Calculated properties

[DFT (PBEsol)] YRh3 (P63/mmc), r2SCAN structure: resistivity–mean free path product for transport along a, constant-λ approximation = 11.9 ×10⁻¹⁶ Ω m², ρλ along the c axis at constant λ = 15.8 ×10⁻¹⁶ Ω m², ρλ (constant λ, from direction-averaged σ) = 13.0 ×10⁻¹⁶ Ω m²
[hybrid DFT (HSE06)] YPdGe (Imm2), DFT-r2SCAN optimised structure, a_0 < c_0 < b_0: resistivity–mean free path product for transport along a, constant-λ approximation = 14.8 ×10⁻¹⁶ Ω m², product of bulk resistivity and electron mean free path for current along b, with constant mean free path = 48.2 ×10⁻¹⁶ Ω m², ρλ along the c axis at constant λ = 39.6 ×10⁻¹⁶ Ω m², ρλ (constant λ, from direction-averaged σ) = 26.4 ×10⁻¹⁶ Ω m²
[DFT (r2SCAN)] 1H-CaAlSi, structure optimized with r2SCAN: resistivity–mean free path product for transport along a, constant-λ approximation = 16.5 ×10⁻¹⁶ Ω m², ρλ along the c axis at constant λ = 26.9 ×10⁻¹⁶ Ω m², ρλ (constant λ, from direction-averaged σ) = 19.0 ×10⁻¹⁶ Ω m²
[DFT (PBEsol)] ZrCu5 (F-43m), r2SCAN structure: ρλ at constant λ = 11.1 ×10⁻¹⁶ Ω m²
[LAK] MgGa (I4_1/a), structure optimized with r2SCAN: resistivity–mean free path product for transport along a, constant-λ approximation = 14.2 ×10⁻¹⁶ Ω m², ρλ along the c axis at constant λ = 23.0 ×10⁻¹⁶ Ω m², ρλ (constant λ, from direction-averaged σ) = 16.3 ×10⁻¹⁶ Ω m²
[LAK] RbCu4S3 (P4/mmm), structure optimized with r2SCAN: resistivity–mean free path product for transport along a, constant-λ approximation = 22.0 ×10⁻¹⁶ Ω m², ρλ along the c axis at constant λ = 113 ×10⁻¹⁶ Ω m², ρλ (constant λ, from direction-averaged σ) = 30.0 ×10⁻¹⁶ Ω m²
[DFT (PBEsol)] Cu3Au-type VIr3, structure optimized with r2SCAN: ρλ at constant λ = 10.4 ×10⁻¹⁶ Ω m²
[r²SCAN+SOC] Heusler YAu2In (Fm-3m), structure optimized with r2SCAN: ρλ at constant λ = 12.1 ×10⁻¹⁶ Ω m²
[LAK] Y5Si3H (P63/mcm), r2SCAN structure (remark: a lower, magnetic state may exist): resistivity–mean free path product for transport along a, constant-λ approximation = 43.3 ×10⁻¹⁶ Ω m², ρλ along the c axis at constant λ = 21.5 ×10⁻¹⁶ Ω m², ρλ (constant λ, from direction-averaged σ) = 32.3 ×10⁻¹⁶ Ω m²
[LAK] L12 ScIn3, structure optimized with r2SCAN: ρλ at constant λ = 12.0 ×10⁻¹⁶ Ω m²
[LAK] theta-CuGa2 (P4/mmm) (remark: not checked against measurements): resistivity–mean free path product for transport along a, constant-λ approximation = 9.17 ×10⁻¹⁶ Ω m², ρλ along the c axis at constant λ = 14.7 ×10⁻¹⁶ Ω m², ρλ averaged over directions at constant λ = 10.5 ×10⁻¹⁶ Ω m²
[DFT (r2SCAN)] YB12 (Fm-3m), structure optimized with r2SCAN: ρλ at constant λ = 18.6 ×10⁻¹⁶ Ω m²
[DFT (r2SCAN)] Mg3Pd (P6_3/mmc), structure optimized with r2SCAN: resistivity–mean free path product for transport along a, constant-λ approximation = 10.2 ×10⁻¹⁶ Ω m², ρλ along the c axis at constant λ = 8.96 ×10⁻¹⁶ Ω m², ρλ (constant λ, from direction-averaged σ) = 9.73 ×10⁻¹⁶ Ω m²
[r²SCAN+SOC] Ba7Al4Ge9 (Fmm2), r2SCAN structure, axes c < a < b: resistivity–mean free path product for transport along a, constant-λ approximation = 121 ×10⁻¹⁶ Ω m², product of bulk resistivity and electron mean free path for current along b, with constant mean free path = 110 ×10⁻¹⁶ Ω m², ρλ along the c axis at constant λ = 32.8 ×10⁻¹⁶ Ω m², ρλ (constant λ, from direction-averaged σ) = 62.7 ×10⁻¹⁶ Ω m²
[r²SCAN+SOC] Lu5Si3 (P6_3/mcm), structure optimized with r2SCAN: resistivity–mean free path product for transport along a, constant-λ approximation = 40.8 ×10⁻¹⁶ Ω m², ρλ along the c axis at constant λ = 31.8 ×10⁻¹⁶ Ω m², ρλ (constant λ, from direction-averaged σ) = 37.3 ×10⁻¹⁶ Ω m²
[r²SCAN+SOC] A15 Nb3Si (Pm-3n), r2SCAN structure (remark: the lattice has imaginary phonons at 295 K in one or more functionals): ρλ at constant λ = 9.61 ×10⁻¹⁶ Ω m²